DFT results

- Mg1 Na3 P1 in P4/nmm: phonons alone in PBEsol, at 300 K electron λ_mfp(300 K) 23.3 nm
- AlB2-type ScB2 in P6/mmm: phonons alone in PBEsol, at 300 K electron λ_mfp(300 K) 14.2 nm